Formula & Space group & System & Method & Calculated energy gap between occupied and unoccupied states [eV] \\
\hline
GaAlSb2 & R3m & Sn substituting for Ga (site 2 of 2), 1 in 8 & DFT (LDA) & 0.000 \\